First-principles data

compound  space group  case  functional  result
MoVS4  P-6m2  -1% uniaxial strain along [1-100]  PBE+D3(BJ)  mean atomic volume 16.7 Å³/atom
Mo$_{3}$Zr$_{2}$N$_{5}$  R$\bar{3}$m, no. 166  -  PET-OMat-S (machine-learned potential)  mean atomic volume 10.9 Å³/atom
Zn$_{3}$S$_{2}$Se  P3m1, no. 156  -  HSE06@PBE  calculated direct gap E$_{g}$,dir 2.495 eV
Sc2GaAlO6  Cm  -0.5% uniaxial strain along [100]  DFT-PBEsol  conduction-band effective mass 0.50 m0
Pb$_{2}$ZrTiO$_{6}$  P4mm, no. 99  +0.5% biaxial strain in the (001) plane  DFT (LDA)  relative change in the (001) interplanar spacing -0.639 %
GeSi$_{9}$C$_{2}$  Pm, no. 6  -1% uniaxial strain along [100]  DFT-PBEsol  lattice parameter a 6.208 Å; b-axis length 3.568 Å; c-axis lattice parameter 8.783 Å; ρ$_{calc}$ 2.982 g/cm³; average nearest-neighbour interatomic distance 2.084 Å; d$_{min}$(C–first shell) 1.912 Å
GaTe  -  sheet, +0.75% biaxial strain in its plane  hybrid DFT (HSE06)  calculated direct gap E$_{g}$,dir 2.575 eV
Pt2GeSi  Pmn21  -  TPSS  near-Fermi-level density of states (DOS, window half-width ≈ 0.2 eV) 0.236 states/eV per atom